Computed values

Calculations on the reaction O-H* + WF6 → O-WF5* + HF (first ligand exchange) on amorphous SiO2 with 4.1 OH per nm² (1.45 nm² cell) with HSE06-D3(BJ)//r2SCAN+rVV10 with a ωB97M-V cluster correction (remark: r2SCAN+rVV10 missed its lab check on barriers; one patch of a glass that a learned potential made) yield an activation energy, greatest rise from a minimum to a saddle point of 0.71 eV, a transition-state energy relative to the separated reactants of 0.07 eV and a reverse barrier, largest rise from a minimum to a saddle of 0.48 eV.

Calculations on W migration by the interstitial mechanism in MoP in P-6m2 with HSE06 on r2SCAN geometries (remark: not checked against measurements; a lower path may be missing; a hybrid on so coarse a k-mesh is unreliable in a metal) yield an activation energy for migration within the (001) plane of 0.72 eV.

Calculations on gaseous VO2Cl (name: chlorodioxovanadium) with G0W0@ωB97X-D3(BJ)//ωB97X-D3(BJ) (remark: not checked against measurements) yield a binding energy of occupied level 1, counted from the highest, with levels of like energy grouped of 11.8 eV, a binding energy of occupied level 2, counted from the highest, with levels of like energy grouped of 12.4 eV, a binding energy of occupied level 3, counted from the highest, with levels of like energy grouped of 12.4 eV, a binding energy of occupied level 4, counted from the highest, with levels of like energy grouped of 12.9 eV, a binding energy of occupied level 5, counted from the highest, with levels of like energy grouped of 13.6 eV and a binding energy of occupied level 6, counted from the highest, with levels of like energy grouped of 14.0 eV.

Calculations on a P-on-In antisite (P_In) in cubic indium phosphide in No. 216 (overall spin moment 0 μB when the defect charge is +2, 1 μB when it is +1) with r2SCAN meta-GGA (remark: such values missed their lab check) yield a free-to-bound emission linewidth at 0 K (hole capture in charge state +1) of 0.20 eV.

With r2SCAN meta-GGA, we obtain for Pd on Si's site in RhSi in Pnma (rich limits set by the pure elements or spontaneous vacancies, ignoring other compounds) (remark: not checked against measurements) a Pd impurity formation energy in the Rh-rich limit, referenced to bulk Pd of 1.35 eV and a Pd impurity formation energy in the Si-rich limit, referenced to bulk Pd of 3.04 eV.

With HSE06 hybrid DFT, we obtain for a Nb–Y defect pair (Nb_Hf–Y_Hf) in monoclinic hafnium oxide (charge +1, spin 1/2, about C1 symmetry, nucleus: Y with 7 O at 2.16 to 2.37 Å, part of the defect, 2.37 Å from the atom with the most spin) (remark: the isotropic part lacks core polarization) a ⁸⁹Y principal hyperfine coupling constant (smallest in magnitude) of 2.56 MHz, an intermediate-magnitude principal value of the ⁸⁹Y hyperfine tensor of 2.93 MHz and a ⁸⁹Y principal hyperfine coupling constant (largest in magnitude) of 3.16 MHz.

With r2SCAN meta-GGA, we obtain for NbAl3 (niobium trialuminide) in No. 139 (D0₂₂, shear (110)/[1-11], all other stress components relaxed) a minimum phonon frequency over q-points commensurate with a small supercell at a shear strain of 21% (excluding acoustic modes at Γ, imaginary given as negative) of -0.34 THz.

Calculations on an ordered monolayer of the phosphonic acid C18H39O3P (R-PO(OH)2 → RPO3H* + H*, R = octadecyl, H* on a surface anion) on adsorbate-free rutile-type TiO2(110) (molecules packed at 5.23 per nm², 2 to a cell) with BEEF-vdW on rev-vdW-DF2 geometries (remark: this kind of calculation missed its lab check; sensitive to the slab's thickness; such changes were mostly too negative; not every molecule is bonded to the surface; protons moved, so the layer isn't quite the equation's product) yield a ΔΦ (vacuum level shift, no band bending) of -1.54 eV.